DFT results

crystal & symmetry & case & method & remark & result \\
\hline
cubic gold & #225 & Ru solute substituting for Au at the 60° dislocation with Burgers vector 1/2⟨110⟩, slip vector 1/2⟨110⟩ on (111), line sense along ⟨110⟩, one defect per 8.7 Å of dislocation length & PBEsol & - & nearest-neighbor distance of Ru in the bulk 2.84 Å; Löwdin partial charge of Ru in bulk material -0.23 e \\
an extra Ru atom in amorphous La2Hf2O7 & - & charge 0, mean over cells' lowest sites & r2SCAN & this method missed its lab check; a learned potential made the glass & distance between Ru and the closest atom 2.11 Å \\
cubic silicon & #227 & undissociated screw dislocation with interstitial Ru at its core,, Burgers vector 1/2⟨110⟩, line along ⟨110⟩, core structure: glide set, reconstructed with a double period, one defect per 15.4 Å of line & r2SCAN & - & nearest-neighbor distance of Ru at the dislocation core, charge state 0 2.30 Å; Löwdin charge on Ru at the dislocation core in charge state 0 0.07 e; distance of the lowest-energy site from the dislocation core centre, charge state 0 1.8 Å; excess Voronoi cell volume in the defect-free core at its preferred segregation site (charge state 0) 3.8 % \\